Calculated properties

DFT (r2SCAN) run on Pd₆AlPb [Amm2] finished: cell volume per atom = 15.7 Å³/atom
DFT-PBEsol run on TaNbCo3Al3 [P4mm], +1% biaxial strain in the (001) plane finished: cell volume per atom = 13.7 Å³/atom